Calculated properties

compound	space group	case	theory	remark	result
aqueous-phase ligand exchange [Ru(C$_{2}$O$_{4}$)(H$_{2}$O)$_{4}$] + C$_{2}$O$_{4}$²⁻ → [Ru(C$_{2}$O$_{4}$)$_{2}$(H$_{2}$O)$_{2}$]²⁻ + 2 H$_{2}$O	-	ligand, in any protonation state: oxalate	ωB97M-V/SMD//B3LYP-D4 with 12 explicit outer waters	this method missed its lab check; the method's mean absolute error on like measurements is 2.5 log units	decadic logarithm of the complexation constant at 25 °C 4.5; standard Gibbs free energy of reaction at 25 °C -25.5 kJ/mol
monoclinic HfO2	P21/c	C on O's site next to Sn on Hf's site, charge -1, spin 1/2, on the O site with 4 Hf at a mean 2.20 Å, about C1 symmetry, nucleus: Hf with 6 O at 2.03 to 2.28 Å and 1 C at 2.24 Å, 2.24 Å from the atom with the most spin	HSE06	this charge is never the stable one; the isotropic part lacks core polarization	smallest-magnitude principal value of the ¹⁷⁷Hf hyperfine tensor 56.2 MHz; ¹⁷⁷Hf A-tensor eigenvalue of intermediate magnitude 58.4 MHz; ¹⁷⁷Hf HFC principal value A$_{ii}$ (greatest in magnitude) 81.5 MHz
a 2-atom Mg cluster on α-cristobalite SiO2(101) with 2.4 OSiMe3 and 2.4 OH per nm²	-	lowest form found, unreacted with the surface	rev-vdW-DF2	the same calculation in r2SCAN+rVV10 missed its lab check; an atom lies within the surface	energy per atom relative to the bulk metal 1.19 eV; E$_{bind}$ per atom, free-atom reference (positive = stable) 0.18 eV
H-covered diamond(110)	-	reaction H* + H* → H2(g) (recombinative desorption) at two bonded surface atoms (C-H and C-H), 1.07 nm² cell	transition-state theory on r2SCAN+rVV10	this method missed its lab check on barriers; a spin crossing wasn't calculated; its electronic state is in doubt; the saddle may be that of another motion	log k (base 10, s⁻¹), 700 °C -4.6; log k (base 10, s⁻¹), 900 °C -1.1; log k (base 10, s⁻¹), 1100 °C 1.3
InP	-	phosphorus vacancy adjacent to phosphorus-site sulfur, charge +1, spin 1/2, about C1 symmetry, nucleus: P with 4 In at 2.54 to 2.58 Å, 6.43 Å from the atom with the most spin	PBEsol on HSE06 geometries	this charge is never the stable one; the isotropic part lacks core polarization; in a test radical the isotropic part was over 25% off the all-electron value	A$_{iso}$(³¹P) 130 MHz; ³¹P dipolar HFC A$_{dip}$ (A∥ = A$_{iso}$ + 2A_dip) 14.0 MHz
orthorhombic Sb$_{2}$Se$_{3}$	Pnma, No. 62	interstitial arsenic atom	r2SCAN+rVV10	-	nearest-neighbor As-Se distance (charge state +3) 2.35 Å; nearest-neighbor As-Se distance (charge state +1) 2.39 Å; nearest-neighbor As-Se distance (charge state -1) 2.33 Å; nearest-neighbor As-Se distance (charge state -3) 2.49 Å
Mg on Mo's site in amorphous MoN	-	mean over sites	PBEsol on r2SCAN geometries	not checked against measurements; a learned potential made the glass	substitution energy relative to bulk Mg and bulk Mo 0.09 eV
GaN	-	gallium-site scandium adjacent to gallium-site cadmium, charge 0, spin 1/2, about Cs symmetry, nucleus: Sc with 4 N at 2.04 to 2.07 Å, part of the defect, 5.2 Å from the atom with the most spin	HSE06	-	Voronoi spin population of the atom 0.005 electrons; s-projected spin magnetization within the atom's PAW sphere 0.001 electrons; local p-channel spin population (PAW-sphere projection) 0.002 electrons; d contribution to the site's PAW-sphere spin magnetisation 0.005 electrons
hydroxylated anatase TiO$_{2}$ (001) facet with 4.7 singly coordinated OH groups per nm²	-	Br atom (in Br3Ti; bonded to Ti; one of 2 alike) of the adsorbed product of the step O-H* + TiBr4 → O-TiBr3* + HBr, at a coverage of 0.78/nm²	PBEsol ΔSCF on r2SCAN+rVV10 geometries	not checked against measurements; the real surface's full reconstruction is left out; the product may have lower forms	Br 3d5/2 core-electron binding energy shift (ΔCEBE) relative to Br bound to Ti in an isolated TiBr$_{4}$ molecule -2.05 eV
amorphous InZnO_x (In/Zn = 1/2)	-	O atom (bonded to 1 In and 3 Zn; 3.45 Å from the defect) at an O vacancy (charge +2; the missing O was bonded to 3 Zn; nearest metals Zn at 2.1 Å, Zn at 2.2 Å, Zn at 2.8 Å, Zn at 2.8 Å and Zn at 3.2 Å)	r2SCAN	such values missed their lab check; a learned potential made the glass; the sign means little, as η is near 1	¹⁷O QCC (C_Q) -1.50 MHz; electric field gradient asymmetry parameter 0.92
InGaZnO4	-	recoiling O atom, layered, Ga/Zn-ordered structure, axes b < a < c, bonded to 1 Ga and 3 In, 182-atom cell at 0 K, kicked along [-0.93 1 -0.13], 51° from pointing at a bonded neighbour, on a line that passes 0.7 Å from the O atom 3.3 Å ahead	r2SCAN molecular dynamics	-	maximum kinetic energy of any atom other than the PKA at a recoil energy of 11.9 eV 0.7 eV; maximum kinetic energy of any atom other than the PKA at a recoil energy of 14.3 eV 0.8 eV; maximum kinetic energy of any atom other than the PKA at a recoil energy of 17.2 eV 2.6 eV; maximum kinetic energy of any atom other than the PKA at a recoil energy of 18.8 eV 2.7 eV
thermal ALD of HfSi on Si-terminated HfSi(210) (axes b < c < a) from HfCp2Cl2, then Si2Cl6, then H2	-	doses: 10 Pa for 2 s then 100 Pa for 10 s then 100 Pa for 10 s, with 5 s purges	a mean-field microkinetic model on RPBE//rev-vdW-DF2 (worse than guessing on published processes)	this model missed its lab check; the model has no sink for the precursor's carbon, so any that stays limits growth; some by-products' volatility is assumed; no growth of HfSi; that may be false, as this functional puts deposition too far uphill	net Hf growth per cycle at 400 °C 0.019 atoms/nm²; net Si growth per cycle at 400 °C 0.037 atoms/nm²
O adatom on Nb(100)	-	-	PBEsol	the same calculation in r2SCAN+rVV10 missed its lab check on barriers	E$_{d}$ (hopping, easiest direction) 0.623 eV
amorphous Al3O3N	-	one Ne atom, at one cell's bottleneck, centred 1.84 Å from the nearest atom of the undisturbed glass, closest contact Ne to Al 2.04 Å	PBE0-D3(BJ) on r2SCAN+rVV10 geometries	not checked against measurements; a learned potential made the glass; bonds of the glass change; what the saddle joins is unconfirmed; the barrier is only a lower bound for its path	permeation energy barrier ΔE$_{perm}$ (top of the easiest pathway through the glass, with the free gas as zero) 3.03 eV; diffusion barrier (highest point on the lowest-barrier path through the glass, relative to the lowest-energy site) 2.26 eV
Ni$_{3}$Si	Pm$\bar{3}$m, No. 221	ruthenium diffusing by the vacancy mechanism, substitutional on the Ni site, paired with V_Ni	r2SCAN	not checked against measurements; an upper bound; activation energies built on it missed their lab check	migration energy for three-dimensional diffusion 1.25 eV; maximum saddle-point energy of the dopant-moving jumps, with the lowest dopant–vacancy pair as zero 1.23 eV
rock salt PbSe	Fm$\bar{3}$m, No. 225	interstitial nitrogen atom, chemical potentials referenced to the elemental phases	rev-vdW-DF2 with HSE06 band edges	a lower state may be missing; not checked against measurements	formation energy (E$_{F}$ = E$_{g}$/2) 2.71 eV; q minimizing the formation energy E$_{f}$(q) at E$_{F}$ = E$_{g}$/2 above the VBM -1 e